Computed values

We ran r2SCAN+rVV10, for the best-conducting or the mean polarisation on VCr2Te4 [C2/m] (remark: above a zero of ε1 at 0.41 eV that is too damped to count) and found that its first plasmon energy Ep (best-conducting or mean polarisation) is 17.63 eV. When InZr [P4/mmm] (wavelength: 930, thickness: 10) is calculated with r2SCAN, for the best-conducting or the mean polarisation (remark: above a zero of ε1 at 1.21 eV that is too damped to count), the first plasmon energy Ep (best-conducting or mean polarisation) is 14.33 eV. We ran r2SCAN+rVV10, for the best-conducting or the mean polarisation on Ba4SnSb [I4mm] (remark: above a zero of ε1 at 0.57 eV that is too damped to count) and found that its first plasmon energy Ep (best-conducting or mean polarisation) is 8.87 eV. We ran r2SCAN, for the best-conducting or the mean polarisation on Tl3Tb5 [I4/mcm] (remark: above a zero of ε1 at 0.54 eV that is too damped to count) and found that its first plasmon energy Ep (best-conducting or mean polarisation) is 12.68 eV. We ran r2SCAN, for the best-conducting or the mean polarisation on Rh3Bi2S2 [I213] (remark: above a zero of ε1 at 0.45 eV that is too damped to count) and found that its first plasmon energy Ep (best-conducting or mean polarisation) is 20.04 eV. We ran r2SCAN, for the best-conducting or the mean polarisation on Pt6SrP2 [Pa-3] (remark: above a zero of ε1 at 0.17 eV that is too damped to count) and found that its first plasmon energy Ep (best-conducting or mean polarisation) is 23.30 eV. When Sc4In3Al [P4/mmm] is calculated with r2SCAN, for the best-conducting or the mean polarisation (remark: above a zero of ε1 at 1.38 eV that is too damped to count), the first plasmon energy Ep (best-conducting or mean polarisation) is 13.83 eV. We ran r2SCAN, for the best-conducting or the mean polarisation on Mg5Pd2In4 [Pbam] and found that its first plasmon energy Ep (best-conducting or mean polarisation) is 10.78 eV. When AlHf4C2 [P6_3/mmc] is calculated with r2SCAN, for the best-conducting or the mean polarisation (remark: above a zero of ε1 at 2.39 eV that is too damped to count), the first plasmon energy Ep (best-conducting or mean polarisation) is 18.17 eV. We ran r2SCAN, for the best-conducting or the mean polarisation on Th2Rh2Cd [P4/mbm] (remark: above a zero of ε1 at 0.81 eV that is too damped to count) and found that its first plasmon energy Ep (best-conducting or mean polarisation) is 13.15 eV. We ran r2SCAN, for the best-conducting or the mean polarisation on Nb2MnB2 [P4/mbm] (remark: above a zero of ε1 at 0.49 eV that is too damped to count) and found that its first plasmon energy Ep (best-conducting or mean polarisation) is 22.62 eV. We ran r2SCAN, for the best-conducting or the mean polarisation on Cr4CaC4 [I4/m] (remark: above a zero of ε1 at 0.32 eV that is too damped to count) and found that its first plasmon energy Ep (best-conducting or mean polarisation) is 15.65 eV. When YNiC2 [Amm2] is calculated with r2SCAN, for the best-conducting or the mean polarisation (remark: above a zero of ε1 at 1.35 eV that is too damped to count), the first plasmon energy Ep (best-conducting or mean polarisation) is 15.72 eV. When Al3Co4Ge [Pmmm] is calculated with r2SCAN, for the best-conducting or the mean polarisation (remark: above a zero of ε1 at 1.53 eV that is too damped to count), the first plasmon energy Ep (best-conducting or mean polarisation) is 20.62 eV. When CuCo6Y12 [Im-3] is calculated with r2SCAN, for the best-conducting or the mean polarisation (remark: above a zero of ε1 at 1.78 eV that is too damped to count), the first plasmon energy Ep (best-conducting or mean polarisation) is 12.98 eV.